First-principles data

* SrNi5SnP2 (space group Cmcm): r²SCAN density 6.96 g/cm³, cohesive energy 4.50 eV/atom, states at Fermi level 0.482 per eV per atom
* BN2U2 (space group Cmcm): r²SCAN largest atomic moment 1.58 μB, magnetisation 0.00 T, size of the spin polarisation at Fermi level 0.0 %, lead of parallel spins over the best other order -30 meV per magnetic atom